RPBE on r2SCAN geometries gives iron diffusion by exchange with a vacancy in IrAl (space group Pm-3m, No. 221) (on the Ir sublattice, in a pair with one Ir vacancy) a local magnetic moment on Fe in the transition state of 0.57 Bohr magnetons. optB86b-vdW on r2SCAN geometries gives diffusion of interstitial iron in Ti2CN (space group I4_1/amd, No. 141) (chemically ordered alloy) a local magnetic moment on Fe in the most stable configuration of 0 Bohr magnetons. optB86b-vdW on r2SCAN geometries gives iron incorporated on the boron sublattice in TiB2 (space group P6/mmm, No. 191) a magnetic moment on the Fe atom of 0 Bohr magnetons. r2SCAN meta-GGA gives interstitial iron in Ti2AlN (space group P6_3/mmc, No. 194) a magnetic moment on the Fe atom of 2.07 Bohr magnetons, a relaxation volume ΔV_rel of 9.6 Å³, a shortest iron-aluminum distance of 2.20 Å and a shortest iron-titanium distance of 2.55 Å. RPBE on r2SCAN geometries gives Fe on Os's site in Os (space group P63/mmc) a magnetic moment on the Fe atom of 1.31 Bohr magnetons. optB86b-vdW on r2SCAN geometries predicts that substitutional iron in Ta (space group Im-3m, No. 229) has a magnetic moment on the Fe atom of 0 Bohr magnetons. optB86b-vdW on r2SCAN geometries predicts that diffusion of interstitial iron in ZrB2 (space group P6/mmm, No. 191) has a local magnetic moment on Fe in the most stable configuration of 0.18 Bohr magnetons. optB86b-vdW on r2SCAN geometries predicts that a single additional Fe atom in NiSi (space group Pnma, No. 62) (Ni-site kick-out, with the displaced Ni kept in the cell) has a magnetic moment on the Fe atom of 0 Bohr magnetons.